Within hybrid DFT (HSE06), Cd3O2S (Cc) is found to have a calculated least direct gap of 1.14 eV.
Interstitial N in Sr5Ga6O14 (P21/c) was studied in the study of a defect (r2SCAN, against HSE06's band edges), where its defect's formation energy in mid-gap, under the growth that favours it equals 4.38 eV and its interstitial's formation energy in mid-gap, from its element equals 3.35 eV.
Within DFT (r2SCAN), Zr4TaC5 (zirconium tantalum carbide) (I4/mmm) is found to have a formation energy of -0.95 eV per atom.
Within hybrid DFT (HSE06), Ti2SnO6 (titanium tin oxide) (P-31m) is found to have a calculated least direct gap of 3.96 eV and a calculated band gap with spin-orbit coupling of 3.47 eV.
Within DFT (r2SCAN), SrFeSbO5 (Pbam) is found to have a net magnetic moment of 0.00 μB per atom.
epsilon-VO(PO4) (Cc) was studied in DFT (r2SCAN), where its shear modulus equals 42 GPa and its Young's modulus equals 102 GPa.
Within HSE06+D3, Sc3BO6 (Pnma) is found to have a net magnetic moment of 0.00 μB per atom.
Ti3Se4 (titanium selenide) (C2/m) was studied in r2SCAN+rVV10, where its density equals 5.50 g/cm³, its energy above competing phases equals -16 meV/atom, its cohesive energy equals 5.02 eV/atom and its states at Fermi level equals 0.44 per eV per atom.
a Sn7Be8TiAs12P4(2-10) slab (P1) was studied in DFT (r2SCAN) (remark: may be polar), where its surface energy equals 0.88 J/m².
YTh3As4 (Pm-3m) was studied in DFT (r2SCAN), where its density equals 8.44 g/cm³, its energy above competing phases equals 7 meV/atom, its cohesive energy equals 5.83 eV/atom and its states at Fermi level equals 0.49 per eV per atom.
Within hybrid DFT (HSE06), AuLa4O4I3 (Amm2) is found to have a calculated band gap of 3.21 eV.
Ag incorporated on the Cd sublattice (Ag_Cd) in MgCdSe2 (magnesium cadmium selenide) (P-4m2) was studied in r2SCAN+rVV10, against HSE06's band edges, where its defect's acceptor level, above the valence-band top equals 1.07 eV, its defect's deepest level, from the nearer band edge equals 1.07 eV, its peak of the defect's emission equals 1.17 eV and its defect's classical barrier to capture equals 1.36 eV.
The (110) surface plane of CuNiPdO4 (copper nickel palladium oxide) (Imma) was studied in DFT (r2SCAN), where its surface energy equals 1.05 J/m².
Within the study of a defect in HSE06 (with r2SCAN's lattice and size correction), La incorporated on the Ba sublattice (La_Ba) in Ba4ZrN4 (barium zirconium nitride) (P-1) is found to have a defect's deepest level by HSE06, from the nearer band edge of 0.20 eV and a La's donor level below the conduction-band bottom, by HSE06 of 0.20 eV.
Within r2SCAN+rVV10, the (001) surface plane of ZrTiSe4 (zirconium titanium selenide) (P2/m) is found to have a work function of 5.59 eV.
Within HSE06, as a correction to r2SCAN+rVV10, the (010) surface of YGa3N4 (Cm) is found to have an ionisation energy by HSE06 at the most stable face of 4.63 eV and an electron affinity by HSE06 of 2.08 eV.